{"formula": "CoNi4Cu2", "sg": "C2/m", "xc": "GGA-PBEsol", "longitudinal wave speed cL in a polycrystal [km/s]": 5.986, "S-wave velocity of the polycrystalline material [km/s]": 3.150, "elastic-constant Debye temperature TD [K]": 477.0}
{"formula": "Cd₅MnPt₆", "sg": "Immm", "xc": "GGA-PBEsol", "longitudinal wave speed cL in a polycrystal [km/s]": 4.056, "S-wave velocity of the polycrystalline material [km/s]": 1.970, "elastic-constant Debye temperature TD [K]": 260.1}
{"formula": "TiNiPb", "sg": "F4̄3m", "case": "cell parameters taken from TiPtPb", "xc": "PET-OMat-S+D3(BJ) (machine-learned potential)", "longitudinal wave speed cL in a polycrystal [km/s]": 3.651, "S-wave velocity of the polycrystalline material [km/s]": 2.174, "elastic-constant Debye temperature TD [K]": 261.9}
{"formula": "MgZnLa₂In₂", "sg": "Cmme", "xc": "GGA-PBEsol", "remark": "doubtful: it relaxed to a cell whose proportions differ from the given one's by over 8%", "longitudinal wave speed cL in a polycrystal [km/s]": 3.567, "S-wave velocity of the polycrystalline material [km/s]": 1.898, "elastic-constant Debye temperature TD [K]": 211.5}
{"formula": "La₄MoSbSe₂", "sg": "P2/m", "xc": "GGA-PBEsol", "longitudinal wave speed cL in a polycrystal [km/s]": 3.836, "S-wave velocity of the polycrystalline material [km/s]": 2.044, "elastic-constant Debye temperature TD [K]": 220.2}
{"formula": "bcc niobium", "xc": "ADP (force field)", "longitudinal wave speed cL in a polycrystal [km/s]": 5.062, "S-wave velocity of the polycrystalline material [km/s]": 2.453, "elastic-constant Debye temperature TD [K]": 314.7, "measured": "longitudinal speed of sound = 4.92 km/s (polycrystal, 293 K), transverse speed of sound = 2092 m/s (293 K), Debye temperature = 275 K (low-temperature value)"}
{"formula": "LiTiPtGa", "sg": "F-43m", "xc": "MACE-MPA-0 (machine-learned potential)", "longitudinal wave speed cL in a polycrystal [km/s]": 5.091, "S-wave velocity of the polycrystalline material [km/s]": 2.689, "elastic-constant Debye temperature TD [K]": 367.4}
{"formula": "V7AlN2", "sg": "Fm-3m", "xc": "r²SCAN", "longitudinal wave speed cL in a polycrystal [km/s]": 7.631, "S-wave velocity of the polycrystalline material [km/s]": 3.632, "elastic-constant Debye temperature TD [K]": 531.5}
{"formula": "CoNiAs", "sg": "F4̄3m", "xc": "PET-OMat-S (machine-learned potential)", "longitudinal wave speed cL in a polycrystal [km/s]": 5.406, "S-wave velocity of the polycrystalline material [km/s]": 2.599, "elastic-constant Debye temperature TD [K]": 367.7}
{"formula": "InGaN2", "sg": "Pmc21", "xc": "GGA-PBEsol", "longitudinal wave speed cL in a polycrystal [km/s]": 6.240, "S-wave velocity of the polycrystalline material [km/s]": 3.359, "elastic-constant Debye temperature TD [K]": 471.3}
{"formula": "PdPt₃Si₈", "sg": "Pm3̄m", "xc": "SevenNet-l3i5 (machine-learned potential)", "longitudinal wave speed cL in a polycrystal [km/s]": 4.791, "S-wave velocity of the polycrystalline material [km/s]": 1.485, "elastic-constant Debye temperature TD [K]": 199.3}
{"formula": "WC-type vanadium carbide", "xc": "GGA-PBEsol", "longitudinal wave speed cL in a polycrystal [km/s]": 9.213, "S-wave velocity of the polycrystalline material [km/s]": 5.106, "elastic-constant Debye temperature TD [K]": 813.1}
{"formula": "Ni₇Si", "sg": "Fm3̄m", "xc": "SevenNet-l3i5 (machine-learned potential)", "longitudinal wave speed cL in a polycrystal [km/s]": 5.793, "S-wave velocity of the polycrystalline material [km/s]": 3.001, "elastic-constant Debye temperature TD [K]": 453.1}
{"formula": "Cu₇Ag", "sg": "Fm3̄m", "case": "cell parameters taken from Pd₇Ag", "xc": "PET-OMAD-S (machine-learned potential)", "longitudinal wave speed cL in a polycrystal [km/s]": 3.076, "S-wave velocity of the polycrystalline material [km/s]": 1.565, "elastic-constant Debye temperature TD [K]": 212.9}
{"formula": "MgHf3C", "sg": "Pm-3m", "xc": "PET-MAD-S 1.6 (machine-learned potential)", "longitudinal wave speed cL in a polycrystal [km/s]": 4.780, "S-wave velocity of the polycrystalline material [km/s]": 2.876, "elastic-constant Debye temperature TD [K]": 358.0}
{"formula": "In3AlP2Sb2", "sg": "C2", "xc": "PET-MAD-S 1.6+D3(BJ) (machine-learned potential)", "longitudinal wave speed cL in a polycrystal [km/s]": 4.275, "S-wave velocity of the polycrystalline material [km/s]": 2.275, "elastic-constant Debye temperature TD [K]": 248.6}
{"formula": "V₂TaC₂", "sg": "C2/c", "case": "cell parameters taken from Zr₂TaC₂", "xc": "r²SCAN", "longitudinal wave speed cL in a polycrystal [km/s]": 3.821, "S-wave velocity of the polycrystalline material [km/s]": 3.029, "elastic-constant Debye temperature TD [K]": 390.6}
{"formula": "Cr3Pd", "sg": "Pm-3n", "case": "on the lattice of V3Pd", "xc": "PET-OMat-S (machine-learned potential)", "longitudinal wave speed cL in a polycrystal [km/s]": 4.823, "S-wave velocity of the polycrystalline material [km/s]": 2.513, "elastic-constant Debye temperature TD [K]": 348.6}
{"formula": "Nb₆MnAl", "sg": "Pm3̄", "xc": "PET-OMat-S (machine-learned potential)", "longitudinal wave speed cL in a polycrystal [km/s]": 5.853, "S-wave velocity of the polycrystalline material [km/s]": 2.952, "elastic-constant Debye temperature TD [K]": 382.6}
{"formula": "cubic rubidium cadmium chloride", "sg": "Pm3̄m", "xc": "MACE-MPA-0 (machine-learned potential)", "longitudinal wave speed cL in a polycrystal [km/s]": 3.415, "S-wave velocity of the polycrystalline material [km/s]": 1.786, "elastic-constant Debye temperature TD [K]": 192.1}
{"formula": "TiMo", "sg": "Fd3̄m", "xc": "EAM (force field)", "longitudinal wave speed cL in a polycrystal [km/s]": 5.944, "S-wave velocity of the polycrystalline material [km/s]": 3.157, "elastic-constant Debye temperature TD [K]": 411.2}
{"formula": "PuAl", "sg": "P4/mmm", "xc": "GGA-PBEsol", "longitudinal wave speed cL in a polycrystal [km/s]": 3.287, "S-wave velocity of the polycrystalline material [km/s]": 2.055, "elastic-constant Debye temperature TD [K]": 248.8}
{"formula": "MgTaCo₂", "sg": "Fm3̄m", "xc": "PET-OMat-S (machine-learned potential)", "longitudinal wave speed cL in a polycrystal [km/s]": 5.244, "S-wave velocity of the polycrystalline material [km/s]": 2.830, "elastic-constant Debye temperature TD [K]": 393.5}
{"formula": "Co₅Hg", "sg": "Cmmm", "xc": "GGA-PBEsol", "longitudinal wave speed cL in a polycrystal [km/s]": 5.185, "S-wave velocity of the polycrystalline material [km/s]": 2.698, "elastic-constant Debye temperature TD [K]": 394.1}